Computed values

With PBE0-D3(BJ)//ωB97X-D3(BJ), we obtain for the gas-phase ligand exchange NiCl2 + Si(CH3)3(N(CH3)2) → Ni(N(CH3)2)Cl + SiCl(CH3)3 (remark: not checked against measurements) a reaction enthalpy at 298 K of -7.1 kJ/mol. Calculations on the gas-phase ligand exchange MoF5 + SiH2I2 → MoF4I + SiH2FI with PBE0-D3(BJ)//ωB97X-D3(BJ) (remark: not checked against measurements) yield a reaction enthalpy at 298 K of -57.5 kJ/mol. With PW6B95-D3(BJ)//ωB97X-D3(BJ), we obtain for the vapor-phase reaction of SiH3N(CH3)2 with Ga(CH3)3 to form SiH2(CH3)(N(CH3)2) and GaH(CH3)2 (remark: not checked against measurements) a reaction enthalpy at 298 K of -14.0 kJ/mol. Calculations on the gas-phase abstraction In(CH3)3 + NH2 → In(CH2)(CH3)2 + NH3 with PBE0-D3(BJ)//ωB97X-D3(BJ) yield a reaction enthalpy at 298 K of -27.7 kJ/mol. Calculations on the gas-phase addition MoOCl3 + SiH2Cl2 → Mo(SiH2ClO)Cl4 with PBE0-D3(BJ)//ωB97X-D3(BJ) (remark: not checked against measurements) yield a reaction enthalpy at 298 K of -24.8 kJ/mol. Calculations on the exchange reaction Hf(C2H5)2F2(g) + Zn(C2H5)2(g) → Hf(C2H5)3F(g) + Zn(C2H5)F(g) with PBE0-D3(BJ)//ωB97X-D3(BJ) (remark: not checked against measurements) yield a reaction enthalpy at 298 K of 119.1 kJ/mol. With PW6B95-D3(BJ)//ωB97X-D3(BJ), we obtain for the gas-phase reaction SiHCl2NH2 + NH3 → SiCl2(NH2)2 + H2 a reaction enthalpy at 298 K of -66.9 kJ/mol. With ωB97M-V//ωB97X-D3(BJ), we obtain for the gas-phase silylation MoF5 + SiH2Cl2 → Mo(SiHCl2)F4 + HF (remark: not checked against measurements) a reaction enthalpy at 298 K of 71.3 kJ/mol, a Gibbs energy of reaction at 100 °C and 1 bar of 77.7 kJ/mol, a Gibbs energy of reaction at 200 °C and 1 bar of 79.8 kJ/mol, a Gibbs energy of reaction at 300 °C and 1 bar of 81.9 kJ/mol and a Gibbs energy of reaction at 400 °C and 1 bar of 84.0 kJ/mol. With PW6B95-D3(BJ)//ωB97X-D3(BJ), we obtain for the gas-phase protolysis Rh(EtCp)(CO)2 + PH3 → Rh(PH2)(CO)2 + EtCpH (EtCpH: 1-ethylcyclopentadiene) (remark: the same calculation in ωB97M-V missed its lab check on transition metals' reaction enthalpies) a reaction enthalpy at 298 K of 140.1 kJ/mol. With PBE0-D3(BJ)//ωB97X-D3(BJ), we obtain for the gas-phase abstraction Sc(MeCp)3 + CH3 → Sc(cyclo[C(CH2)CHCHCHCH])(MeCp)2 + CH4 (remark: the same calculation in ωB97M-V missed its lab check on transition metals' reaction enthalpies) a reaction enthalpy at 298 K of -94.0 kJ/mol. Calculations on the gas-phase ligand exchange Ti(CH3)2Cp2 + AlCl3 → Ti(CH3)Cp2Cl + Al(CH3)Cl2 with r²SCAN-D4//ωB97X-D3(BJ) (remark: not checked against measurements) yield a reaction enthalpy at 298 K of -51.3 kJ/mol. Calculations on the gas-phase ligand exchange TaH3(CH3O)2 + BH3 → TaH4(CH3O) + BH2OCH3 with PW6B95-D3(BJ)//ωB97X-D3(BJ) (remark: not checked against measurements) yield a reaction enthalpy at 298 K of 50.8 kJ/mol.